First-principles data

We ran OFR2 on NiCo2Si3P6 in C2, no. 5 and found that its average volume per atom is 16.4 Å³/atom. When RbCsHBr in R3m, no. 160 is calculated with DFT-PBEsol, the average volume per atom is 35.9 Å³/atom.